DFT results

HSE06 predicts that NbTaSc6O2 (space group Fm-3m) has a bulk modulus of 109 GPa.

r²SCAN predicts that Hg7S2Se2Te3 (space group C2/m) has a mean distance from the Hg site to its 6 nearest neighbours of 2.930 Å.

r2SCAN+D3(BJ)-ATM predicts that AlSc2Rb3Sb3H3 (space group R3) has a mean electronic relative permittivity of 5.838 and a long-wavelength refractive index (mean over directions) of 2.416.

PET-OMat-S+D3(BJ) (machine-learned potential) gives ordered Mg0.25Zn0.75Te (space group P-43m) a mean lattice thermal conductivity at 300 K of 10.69 W/(m K) and a mean lattice thermal conductivity at 300 K with a single isotope of each element of 11.04 W/(m K).

HSE06 gives Co4HfV3 (space group Im-3m) an energy of mixing from CoV and CoHf in the Pm-3m structure of 43.59 meV/atom, a Poisson's ratio (Hill average) of 0.242, a longitudinal speed of sound in a polycrystal of 5.768 km/s, a transverse speed of sound in a polycrystal of 3.366 km/s and an elastic Debye temperature of 467.6 K.

r²SCAN predicts that Pt5Hf (space group Cmmm) has a density of states within about 0.2 eV of the Fermi level of 0.685 states/eV per atom.

r2SCAN+D3(BJ)-ATM gives yttrium scandate (space group Imma) an energy of formation of -3.84 eV per atom.

PET-OMat-S (machine-learned potential) predicts that PbGaHf4As6 (space group I-42m) has an elastic constant C44 of 30.12 GPa, a Poisson's ratio (Hill average) of 0.299, a longitudinal speed of sound in a polycrystal of 4.078 km/s, a transverse speed of sound in a polycrystal of 2.184 km/s and an elastic Debye temperature of 267.5 K.

HSE06 predicts that Sr5BaSPo3Te2 (space group Cm) has a computed smallest direct gap of 2.352 eV.

LDA predicts that Hf2N2S (space group P-3m1) has an energy of formation of -2.08 eV per atom.

PBEsol predicts that Cu2BiLaO2Te2 (space group P4mm) has a density of 8.177 g/cm³, a mean distance to the nearest neighbour of 2.485 Å, a lattice constant a of 4.078 Å, a lattice constant c of 9.306 Å and a mean distance from the Bi site to its 4 nearest neighbours of 2.348 Å.

PET-OMAD-S (machine-learned potential) predicts that Zn2Hg2MgSe5 (space group I-4m2) has a bulk modulus of 54 GPa.